Formula & System & Functional & Remark & Result \\
\hline
otherwise clean InN(10$\bar{1}$0) surface & reaction GaCl2* → GaCl* + Cl* (decomposition of an adsorbed fragment; the group's Cl moves to a surface In atom that is three or more bonds from its site, and its Ga atom bonds to a surface N atom that is two bonds from its site) at two bonded surface atoms (In-H and N-GaCl2), in-plane supercell area 1.61 nm² & HSE06-D3(BJ)//r2SCAN+rVV10 & r2SCAN+rVV10 missed its lab check on barriers; the surface rearranged as it relaxed & activation barrier relative to the start of the reaction pathway 0.27 eV; barrier for the reverse reaction 0.13 eV \\
GaAs (111)A (clean, 2x2 reconstruction) & reaction Zn(CH3)2(g) → ZnCH3* + CH3* (dissociative adsorption; ZnCH3 goes to the As atom and CH3 to the Ga atom) at two bonded surface atoms (bare Ga and bare As), in-plane supercell area 1.66 nm² & r2SCAN+rVV10 & this method missed its lab check on barriers; a lower path may exist & energy barrier measured from the adsorbed state 0.12 eV; ΔE‡ measured from the infinitely separated reactants -0.37 eV; barrier for the reverse reaction 1.34 eV; overall kinetic barrier (largest cumulative energy climb between any state and a later one) 0.12 eV \\
a-SiO$_2$ slab carrying 1.4 free OH per nm² of surface & etch step (*O)3Si(OH) + HF(g) + HF(g) → (*O)3SiF + HF(g) + H2O(g) (HF replacing OH, with a second HF as the proton's relay), at the Si atom initially coordinated to four O atoms at 1.62, 1.64, 1.64 and 1.66 Å, breaking the 1.62 Å bond, 1.45 nm² supercell & RPBE//r2SCAN+rVV10 & r2SCAN+rVV10 missed its lab check on barriers; one patch of a glass that a learned potential made; one site of one small amorphous model; other bonds change too; the surface is metastable, as it has a lower form & activation energy E$_a$ with respect to the adsorbed reactant state 0.94 eV \\
H/Ge(001)-(2×1), H-covered everywhere but the reaction site & reaction Cl* + H* → HCl(g) (recombinative desorption) at neighbouring atoms of two dimers in one row (Ge-Cl and Si-H), in-plane supercell area 2.56 nm² & RPBE//r2SCAN+rVV10 & r2SCAN+rVV10 missed its lab check on barriers; no saddle was found & reaction barrier 2.03 eV \\
Ge(111):H (1 H per top Ge) & etch step (*Ge)GeH3 + HCl(g) → *GeH + GeH3Cl(g) (HCl breaking the last Ge-Ge back bond), A$_{cell}$ = 1.25 nm² & RPBE//r2SCAN+rVV10 & r2SCAN+rVV10 missed its lab check on barriers & activation energy E$_a$ with respect to the adsorbed reactant state 1.73 eV; transition-state energy minus the sum of the isolated reactant energies 1.80 eV; reverse barrier from the adsorbed products 1.91 eV; largest forward energy span between any two states of the reaction profile, including desorption 1.80 eV \\
H/Ge(110) surface, H-covered everywhere but the reaction site & reaction I* + H* → HI(g) (recombinative desorption) at two bonded surface atoms (Ge-I and Sn-H), in-plane supercell area 1.36 nm² & rev-vdW-DF2//r2SCAN+rVV10 & r2SCAN+rVV10 missed its lab check on barriers & reaction barrier 1.29 eV; reverse barrier from the adsorbed products 0.11 eV; maximum uphill energy along the full pathway through desorption, from any state to any later one 1.50 eV \\
unpassivated Si(111)-2×2 surface with silicon adatoms & reaction SiH2I2(g) → SiH2I* + I* (dissociative adsorption; SiH2I goes to the Si rest atom and I to the Si adatom) at an adatom and the nearest rest atom (bare Si and bare Si), in-plane supercell area 1.54 nm² & RPBE//r2SCAN+rVV10 & r2SCAN+rVV10 missed its lab check on barriers & energy barrier measured from the adsorbed state 0.15 eV; ΔE‡ measured from the infinitely separated reactants 0.30 eV; barrier for the reverse reaction 1.83 eV; overall kinetic barrier (largest cumulative energy climb between any state and a later one) 0.30 eV \\
β-ZrF$_4$(100) plus one ZrF$_4$ formula unit & ligand transfer F* + B(CH3)3 → CH3* + BF(CH3)2, which hands CH3 to the added Zr atom (originally bonded to 6 F), 1.54 nm² slab cell & rev-vdW-DF2//r2SCAN+rVV10 & r2SCAN+rVV10 missed its lab check on barriers; a lower path may exist & energy barrier from the adsorbed state 0.59 eV; relative energy of the transition state, with the separated reactants as zero 0.38 eV; reverse barrier from the adsorbed products 0.04 eV; effective activation energy E$_a$,eff (largest uphill climb from any state to a later one, desorption included) 1.08 eV \\